Simulation summary

Task: estimate the DFT (r2SCAN) result for monoclinic Pd3Pt3Ag2 in C2/m.
Answer: bare intraband plasma frequency ħω_p 4.28 eV, minimum unscreened ħω_p over polarizations 3.93 eV, plasmonic FOM (−Re ε/Im ε) at 633 nm 0.79, total solar absorptance of an opaque surface 27 %, T_lum (film thickness 10 nm) 23 % and hyperbolic spectral bandwidth Δ(ħω) 0.00 eV

Task: estimate the DFT (r2SCAN) result for tetragonal TlCu2Se2 in I4/mmm.
Answer: bare intraband plasma frequency ħω_p 3.04 eV, minimum unscreened ħω_p over polarizations 1.90 eV, lowest bulk plasmon energy 1.39 eV, above-plasmon transparency window width 0.39 eV, total solar absorptance of an opaque surface 62 % and T_lum (film thickness 10 nm) 50 %